DFT results

amorphous SiO2 with 4.1 OH/nm², reaction O-[C4H12NSi]* + Hf(NO3)4 → O-Hf(NO3)3* + [C4H12NSi]NO3 at a full inhibitor layer of bis(dimethylamino)dimethylsilane (bound by SiMe2(NMe2)2 + H* → SiC4H12N* + C2H7N; 2.1 per nm²), in-plane cell area 1.45 nm², pressure of the gas 10 Pa
functional: transition-state theory on optB88-vdW//r²SCAN+rVV10
remark: not checked against measurements; one patch of a glass that a learned potential made; the slab has a lower form; with estimated vibrations
base-10 logarithm of the unimolecular rate constant from the adsorbed state in s⁻¹ at 250 °C: -10.6

an isolated pair of neutral Zn and Ir atoms, lowest electronic state found, relative to the separate atoms
functional: scalar-relativistic r²SCAN
remark: not checked against measurements; lacks spin-orbit coupling, which matters here
interaction energy at a separation of 1.6 Å: 9.747 eV
interaction energy at a separation of 1.8 Å: 2.609 eV
interaction energy at a separation of 2 Å: -0.119 eV
interaction energy at a separation of 2.2 Å: -1.182 eV

the aqueous equilibrium [GeF5(OH)]²⁻ + HF ⇌ [GeF6]²⁻ + H2O
functional: DLPNO-CCSD(T)/CBS//B3LYP-D4 plus ωB97M-V/SMD solvation with no outer waters
remark: not checked against measurements, and ωB97M-V/SMD's mean absolute error on binding constants is 8.1 log units
log_10 K (25 °C): 8.2

monoclinic ZrO2, point defect Ca_Zr, N↑ − N↓ equivalent to 1 μB at q = -1 and 0 μB at q = -2
functional: HISS
remark: one charge is never the lowest (negative U)
ΔQ (-1/-2): 2.54 amu^½ Å
maximum atomic displacement between charge states -1 and -2: 0.18 Å

rutile GeO2, point defect B_Ge
functional: DD-RSH-CAM
remark: the host's gap may be too wide; this method missed its lab check
E(2+/3+) - E_VBM: 1.48 eV
E_CBM - E(2+/3+): 3.75 eV
E(−/0) - E_VBM: 2.20 eV
E_CBM - E(−/0): 3.04 eV

the aqueous equilibrium [Ga(H2O)6]³⁺ + HPO4²⁻ ⇌ [Ga(H2PO4)(OH)(H2O)4]⁺ + H2O, ligand, in any protonation state: phosphate
functional: r²SCAN-D4/SMD//B3LYP-D4 with no outer waters
remark: the same calculation in ωB97M-V/SMD missed its lab check; the method's mean absolute error on like measurements is 8.8 log units
log10 of the association constant at 25 °C: 25.2

clean Pt(111), reaction Mo(C6H6)2 → C12H11Mo* + H* (by C-H scission), supercell area of 1.07 nm²
functional: r²SCAN+rVV10
remark: not checked against measurements; its electronic state is in doubt
annealed-surface reaction energy, separated reactants to adsorbed products: -3.37 eV

H2 adsorbed on Ru(0001) precovered with 1.9 dmbd per nm², 1.59 nm² cell, dmbd: 2,3-dimethylbutadiene
functional: optB88-vdW//rev-vdW-DF2
remark: the same calculation in rev-vdW-DF2 missed its lab check on clean surfaces; an adsorbed state may be short-lived
adsorption energy, with more negative values meaning stronger binding: -0.30 eV

amorphous Ga-Zn oxide (Ga:Zn = 1:1), Ga atom (with a share of the trapped electrons; neighbours O at 1.87, 1.90 and 1.94 Å; nearest metal Ga at 2.38 Å; 2.24 Å from the defect) at interstitial H (charge -1; as a hydroxyl; nearest metals Ga at 2.2 Å, Ga at 2.4 Å, Zn at 2.4 Å, Zn at 2.6 Å and Zn at 2.7 Å)
functional: r2SCAN
remark: not checked against measurements; a learned potential made the glass; metals trap two of the electrons, and in HSE06 such forms are almost never as stable as charge +1; includes a lasting rearrangement of the glass; without the cell's charged background, about 0.2 eV higher per unit of positive charge; with the core hole its sign may differ
initial-state Ga 1s core-level binding energy shift relative to the Ga average in the defect-free film: 0.14 eV
initial-state chemical shift of the Ga 1s XPS binding energy from the same atom's defect-free value: 0.35 eV

scission of Ir(CH2CHCH2)* into Ir(CH2CCH2)* and H* on the (011) face of IrSi terminated by Si (axes b < a < c)
functional: r²SCAN+rVV10//rev-vdW-DF2
remark: the same calculation in rev-vdW-DF2 missed its lab check; the barrier may be too low, as DFT didn't follow the whole path
forward barrier E_a,fwd, referenced to the adsorbed reactant: 1.30 eV

amorphous In-Ga-Zn oxide (In:Ga:Zn = 3:1:1), In atom (bonded to 5 O; 3.50 Å from the defect) at an O vacancy holding two H (charge 0; as two H on metals; the missing O was bonded to 1 In and 3 Zn; nearest metals Zn at 1.9 Å, Zn at 2.1 Å, In at 2.1 Å, Zn at 2.8 Å and Zn at 3.3 Å)
functional: LAK on r²SCAN geometries
remark: such values missed their lab check, which had only other elements; a learned potential made the glass; the sign means little, as η is near 1
nuclear quadrupole interaction constant C_Q(¹¹⁵In): 276 MHz

N on O's site in amorphous In-Ga-Zn oxide (In:Ga:Zn = 1:1:2), at an O site originally bonded to Zn at 1.97 Å, Zn at 2.07 Å, In at 2.13 Å, In at 2.29 Å, Fermi level at the conduction band minimum, against ½N2 and ½O2
functional: r2SCAN
remark: a learned potential made the glass; not checked against measurements, and a related check on crystals missed; one site in one model
charged-state formation energy (q = +1): 5.98 eV
charged-state formation energy (q = -1): 4.12 eV

symmetric Σ17 (334) [1-10] tilt boundary in body-centered cubic iron
functional: r2SCAN
remark: not checked against measurements; r2SCAN probably overstates its magnetism
separation work with plain, relaxed crystal surfaces as the final state: 4.07 J m-2

Ga-As hydrolysis step in acidic wet etching of GaAs (modeled by the Ga(OH)2(H2O)-AsH2 cluster) with aqueous H3O⁺, 4 more waters included explicitly, 1 mol dm⁻³ etchant, proceeds by hydrolysis
functional: ωB97M-V/SMD//B3LYP-D4
remark: this method missed its lab check; includes the metal's uptake of water; the metal may hold too few waters
electronic energy of the pre-reaction complex with respect to the separated reactants: -95.9 kJ mol⁻¹
electronic energy of the first transition state relative to the separated reactants (3 H transfers): -7.9 kJ/mol
electronic energy of the intermediate relative to the separated reactants (with the bond whole and no new group other than water on the metal): -67.8 kJ/mol
electronic energy of the post-reaction complex with respect to the separated reactants: -67.3 kJ mol⁻¹

Al/Sc-terminated Al3Sc(111) with adsorbed CO2
functional: rev-vdW-DF2
remark: this method missed its lab check
adsorption energy, with more negative values meaning stronger binding: -1.23 eV
formation energy relative to H2O(g), CH4(g) and H2(g): 0.75 eV

InGaZnO4 in the amorphous state, Zn atom (bonded to 4 O; 3.31 Å from the defect) at an O vacancy (charge +2; the missing O was bonded to 2 In and 2 Ga; nearest metals Ga at 2.2 Å, In at 2.3 Å, Ga at 2.3 Å, In at 2.7 Å and Zn at 3.0 Å)
functional: r2SCAN
remark: such values missed their lab check; a learned potential made the glass; includes a lasting rearrangement of the glass
QCC C_Q for Zn-67: -14.7 MHz
asymmetry parameter η of the electric field gradient tensor: 0.31